DFT results

Task: estimate the harmonic transition-state theory on r2SCAN+rVV10//rev-vdW-DF2 result for the dissociation of adsorbed HCO into adsorbed CO and H on Mo(111) (remark: the same calculation in rev-vdW-DF2 missed its lab check on barriers).
Answer: lg(k_fwd/s⁻¹) at 200 °C 12.9, lg(k_fwd/s⁻¹) at 300 °C 12.9, lg(k_fwd/s⁻¹) at 400 °C 13.0 and common logarithm of the rate constant of the back reaction in s⁻¹ per site, at 300 °C and unit coverages 6.4

Q: What does harmonic transition-state theory on r2SCAN+rVV10//rev-vdW-DF2 give for the dissociation of adsorbed CH3C(C)C(CH2)CH2 into adsorbed CH3C(C)C(CH)CH2 and H on Ru(10-15) (remark: the same calculation in rev-vdW-DF2 missed its lab check on barriers)?
A: The lg(k_fwd/s⁻¹) at 200 °C is 2.6, the lg(k_fwd/s⁻¹) at 300 °C is 4.4, the lg(k_fwd/s⁻¹) at 400 °C is 5.7 and the common logarithm of the rate constant of the back reaction in s⁻¹ per site, at 300 °C and unit coverages is 3.8.

Task: estimate the harmonic transition-state theory on rev-vdW-DF2 result for the elementary step HI(ads) + Cl(ads) → HCl(ads) + I(ads) on Rh(111) (remark: this method missed its lab check on barriers).
Answer: log10 of the forward rate coefficient in s⁻¹ per surface site at 200 °C, for unit coverages of the reactants 12.2, log10 of the forward rate coefficient in s⁻¹ per surface site at 300 °C, for unit coverages of the reactants 12.2, log10 of the forward rate coefficient in s⁻¹ per surface site at 400 °C, for unit coverages of the reactants 12.2 and common logarithm of the rate constant of the back reaction in s⁻¹ per site, at 300 °C and unit coverages 7.3

Task: estimate the harmonic transition-state theory on RPBE//rev-vdW-DF2 result for SiH(CH3)2* → SiHCH3* + CH3* on W(110).
Answer: lg(k_fwd/s⁻¹) at 200 °C 9.7, lg(k_fwd/s⁻¹) at 300 °C 10.3, lg(k_fwd/s⁻¹) at 400 °C 10.7 and common logarithm of the rate constant of the back reaction in s⁻¹ per site, at 300 °C and unit coverages 3.3

Q: What does harmonic transition-state theory on r2SCAN+rVV10//rev-vdW-DF2 give for surface decomposition of CH3CH2CH2C* to CH3CH2CHC* + H* on the Si termination of Mo3Si(110) (remark: the same calculation in rev-vdW-DF2 missed its lab check on barriers)?
A: The lg(k_fwd/s⁻¹) at 200 °C is 8.9, the lg(k_fwd/s⁻¹) at 300 °C is 9.6, the lg(k_fwd/s⁻¹) at 400 °C is 10.1 and the common logarithm of the rate constant of the back reaction in s⁻¹ per site, at 300 °C and unit coverages is 10.8.

Task: estimate the harmonic transition-state theory on RPBE//rev-vdW-DF2 result for the reaction cyclo[CCHCHCHCHCH]* → CHCHCHCHCHC* on Si-terminated tetragonal MoSi2(112) (remark: the surface itself rearranges; a much lower path may exist).
Answer: lg(k_fwd/s⁻¹) at 200 °C -17.2, lg(k_fwd/s⁻¹) at 300 °C -12.1, lg(k_fwd/s⁻¹) at 400 °C -8.4 and log10 kr (s⁻¹) for the reverse reaction at 300 °C -0.8

Task: estimate the harmonic transition-state theory on optB88-vdW//rev-vdW-DF2 result for the dissociation of adsorbed CH2CHCH2 into adsorbed CH2CCH2 and H on Ir(111) (remark: the same calculation in rev-vdW-DF2 missed its lab check on barriers).
Answer: lg(k_fwd/s⁻¹) at 200 °C 8.5, lg(k_fwd/s⁻¹) at 300 °C 9.2, lg(k_fwd/s⁻¹) at 400 °C 9.7 and common logarithm of the rate constant of the back reaction in s⁻¹ per site, at 300 °C and unit coverages 8.6

Task: estimate the harmonic transition-state theory on optB88-vdW//rev-vdW-DF2 result for the decomposition of surface-bound C2H2 to 2 surface-bound CH fragments on the Ni(111) facet (remark: the same calculation in rev-vdW-DF2 missed its lab check on barriers).
Answer: lg(k_fwd/s⁻¹) at 200 °C 2.0, lg(k_fwd/s⁻¹) at 300 °C 4.0, lg(k_fwd/s⁻¹) at 400 °C 5.3, common logarithm of the rate constant of the back reaction in s⁻¹ per site, at 300 °C and unit coverages 6.1 and common logarithm of the reaction probability per molecule striking the surface from the gas at 300 °C 0.0